Computed values

- monoclinic ZnNa₂SiO₄ (Pc, no. 7): r2SCAN meta-GGA B_0 85 GPa
- AlZr3GeSiSe3 (Pm): r2SCAN meta-GGA ΔE_f -1.16 eV per atom
- rhombohedral Ca₄P₂I (R-3m, no. 166): r2SCAN+rVV10 theoretical density 2.60 g/cm3, formation energy ΔE_cp relative to the most competing phases 64 meV/atom, cohesive energy per atom 3.85 eV per atom, DOS at the Fermi level 0.18 per eV per atom
- tetragonal V₃Sc₂C₄ (I4/m, no. 87), interstitial hydrogen: r2SCAN meta-GGA single-atom hydrogen binding energy in the host 1.29 eV, volume change on inserting one H atom -0.5 Å3, M_tot(host cell + one H atom) − M_tot(host cell) 0.00 μB
- orthorhombic SnScS₂Br (Pnma, no. 62): HSE06 hybrid DFT calculated E_g (direct) 2.05 eV, calculated band gap including spin-orbit coupling 1.74 eV
- Hf4ZnPb2C2 (R3m): r2SCAN meta-GGA theoretical density 11.55 g/cm3, cohesive energy per atom 5.84 eV per atom, DOS at the Fermi level 0.714 per eV per atom
- Au2SiS3 (P-1): r2SCAN+rVV10 ΔE_f -0.35 eV per atom
- monoclinic Cr₃Al₄Cd₂Te₁₂ (C2/m, no. 12): r2SCAN+rVV10 theoretical density 5.24 g/cm3, formation energy ΔE_cp relative to the most competing phases 18 meV/atom, cohesive energy per atom 3.31 eV per atom, DOS at the Fermi level 0.32 per eV per atom